Simulation summary

rhombohedral Nb4WSe10 in R3m
functional: HSE
calculated bandgap: 0.00 eV